Computed values

Calculations on the reaction SiH3Cl(g) → SiH2Cl* + H* (dissociative adsorption; SiH2Cl goes to the Sn atom and H to the Ge atom) at neighbouring atoms of two dimers in one row (bare Ge and bare Sn) on clean (001) surface of germanium with 2×1 periodicity (A = 2.56 nm² per surface cell) with transition-state theory on rev-vdW-DF2//r2SCAN+rVV10 (remark: r2SCAN+rVV10 missed its lab check on barriers) yield a log10 of the reaction rate per free site in s⁻¹ from the gas at 1 Torr and 300 °C of -1.7, a log10 of the reaction rate per free site in s⁻¹ from the gas at 1 Torr and 400 °C of -1.2, a log10 of the reaction rate per free site in s⁻¹ from the gas at 1 Torr and 500 °C of -0.8, a log10[k(300 °C)/s⁻¹], starting from the adsorbed state of 6.1, a log10[k(400 °C)/s⁻¹], starting from the adsorbed state of 6.9 and a log10[k(500 °C)/s⁻¹], starting from the adsorbed state of 7.5.
Calculations on the reaction WF6 → WF5* + F* (dissociative adsorption) on InAs(110) clean surface (A = 1.57 nm² per surface cell) with transition-state theory on rev-vdW-DF2//r2SCAN+rVV10 (remark: r2SCAN+rVV10 missed its lab check on barriers) yield a log10 of the reaction rate per free site in s⁻¹ from the gas at 1 Torr and 100 °C of -6.3, a log10 of the reaction rate per free site in s⁻¹ from the gas at 1 Torr and 200 °C of -4.7, a log10 of the reaction rate per free site in s⁻¹ from the gas at 1 Torr and 300 °C of -3.6, a log10 of the reaction rate per free site in s⁻¹ from the gas at 1 Torr and 400 °C of -2.8, a log10[k(100 °C)/s⁻¹], starting from the adsorbed state of 0.6 and a log10[k(200 °C)/s⁻¹], starting from the adsorbed state of 3.2.
Calculations on the reaction N-H* + Si(NCO)4 → N-Si(NCO)3* + HNCO (first ligand exchange) on β-Si₃N₄(0001) terminated with 6.0 NH₂ and 6.0 NH groups per nm² (in-plane supercell area of 1.50 nm²) with transition-state theory on rev-vdW-DF2//r2SCAN+rVV10 (remark: r2SCAN+rVV10 missed its lab check on barriers) yield a log10 of the reaction rate per free site (s⁻¹) from the gas phase at 1 Torr and 100 °C of 0.2, a log10 of the reaction rate per free site (s⁻¹) from the gas phase at 1 Torr and 200 °C of -0.5, a log10 of the reaction rate per free site (s⁻¹) from the gas phase at 1 Torr and 300 °C of -1.0, a log10 of the reaction rate per free site (s⁻¹) from the gas phase at 1 Torr and 400 °C of -1.3, a base-10 log of the elementary-step rate constant, in s⁻¹, from the adsorbed initial state at 100 °C of 9.0 and a base-10 log of the elementary-step rate constant, in s⁻¹, from the adsorbed initial state at 200 °C of 9.8.
Calculations on the reaction H2(g) + CH3* → H* + CH4(g) (exchange with a surface group; the molecule's H atom bonds to the surface group's C atom, and the rest of the molecule stays on the surface) at a surface In atom on InP (110) surface, otherwise clean (adjacent P-H group, surface supercell of 1.47 nm²) with transition-state theory on RPBE//r2SCAN+rVV10 (remark: not checked against measurements) yield a log10 of the reaction rate per free site in s⁻¹ from the gas at 1 Torr and 400 °C of -7.4, a log10 of the reaction rate per free site in s⁻¹ from the gas at 1 Torr and 550 °C of -5.4 and a log10 of the reaction rate per free site in s⁻¹ from the gas at 1 Torr and 700 °C of -4.1.
With transition-state theory on RPBE//r2SCAN+rVV10, we obtain for the reaction O-W(NtBu)2(NMe2)* + O3 → O-W(NtBu)2(NMeCH2-OOOH)* (oxidant's insertion; following O-H* + W(NtBu)2(NMe2)2 → O-W(NtBu)2(NMe2)* + HNMe2; the grafted W is bonded to one O of the surface) on low-cristobalite SiO₂(101) with 4.9 single silanol groups per square nanometre (A = 1.63 nm² per surface cell) (remark: not checked against measurements; a higher saddle may lie on the way; a lower path may exist; one determinant describes ozone poorly) a log10 of the reaction rate per free site in s⁻¹ from the gas at 1 Torr and 100 °C of 0.1, a log10 of the reaction rate per free site in s⁻¹ from the gas at 1 Torr and 200 °C of 0.4, a log10 of the reaction rate per free site in s⁻¹ from the gas at 1 Torr and 300 °C of 0.6 and a log10 of the reaction rate per free site in s⁻¹ from the gas at 1 Torr and 400 °C of 0.8.
With transition-state theory on rev-vdW-DF2//r2SCAN+rVV10, we obtain for the reaction Zn(C2H5)2(g) + H* → ZnC2H5* + C2H6(g) (exchange with a surface group; the molecule's C atom bonds to the surface group's H atom, and the rest of the molecule stays on the surface) at a surface N adatom on H-covered 2×2 GaN(0001) with adsorbed N adatoms (A = 1.05 nm² per surface cell) (remark: not checked against measurements; a lower path may exist) a log10 of the reaction rate per free site in s⁻¹ from the gas at 1 Torr and 700 °C of -3.0, a log10 of the reaction rate per free site in s⁻¹ from the gas at 1 Torr and 900 °C of -2.1, a log10 of the reaction rate per free site in s⁻¹ from the gas at 1 Torr and 1100 °C of -1.4, a log10[k(700 °C)/s⁻¹], starting from the adsorbed state of 6.3, a log10[k(900 °C)/s⁻¹], starting from the adsorbed state of 7.5 and a log10[k(1100 °C)/s⁻¹], starting from the adsorbed state of 8.3.
With transition-state theory on HSE06-D3(BJ)//r2SCAN+rVV10, we obtain for the etch step CCl4(g) → CCl3 (near the surface, with no covalent bond to it) + Cl (on 1 Ti), with the surface's Ti-O and Ti-O parted, where the CCl3 is held as a cation (CCl4 breaking its C-Cl bond) on bare anatase TiO₂(001) surface (surface area of 1.28 nm² per cell) (remark: not checked against measurements; the saddle may be that of another motion; the surface is metastable, as it has a lower form) a log10 of the reaction rate per free site (s⁻¹) from the gas at 1 Torr and 25 °C of -2.0, a log10 of the reaction rate per free site (s⁻¹) from the gas at 1 Torr and 250 °C of -0.2, a log10 of the reaction rate per free site (s⁻¹) from the gas at 1 Torr and 600 °C of 0.9, a log10 of the kinetic constant in s⁻¹ for the adsorbed molecule passing over the barrier at 25 °C of -1.6, a log10 of the kinetic constant in s⁻¹ for the adsorbed molecule passing over the barrier at 250 °C of 4.7 and a log10 of the kinetic constant in s⁻¹ for the adsorbed molecule passing over the barrier at 600 °C of 8.0.
Calculations on the etch step (*Si)(*SiH)2Si• + CH3Cl(g) → (*Si)(*SiH)2SiCl + CH3(g) (the dangling bond taking Cl from CH3Cl) on Si(110), with one H on each top Si atom (1.25 nm² cell) with transition-state theory on HSE06-D3(BJ)//r2SCAN+rVV10 with a CCSD(T) cluster correction (remark: this method missed its lab check on barriers; semilocal DFT tends to lower or remove radicals' barriers) yield a log10 of the reaction rate per free site in s⁻¹ from the gas phase at 1 Torr and 25 °C of -2.5, a log10 of the reaction rate per free site in s⁻¹ from the gas phase at 1 Torr and 250 °C of 0.0, a log10 of the reaction rate per free site in s⁻¹ from the gas phase at 1 Torr and 600 °C of 1.5, a log base 10 of the per-second reaction rate constant of the adsorbed species at 25 °C of 3.9 and a log base 10 of the per-second reaction rate constant of the adsorbed species at 250 °C of 7.5.